Calculated properties

compound & system & theory & remark & stable charge state q at EF = EV (4H-SiC) [e] & q(EF = EC), 4H-SiC [e] \\
\hline
a Si vacancy near the interface of SiO2 on 4H-SiC(11-20) & 0.7 Å into the 4H-SiC from interface 1, at a site bonded to 3 C + 1 O & TASK & one site in one model; shallow levels aren't counted; the defect moves or rebonds away from this site; includes a wider rearrangement of the stack & 2 & -3 \\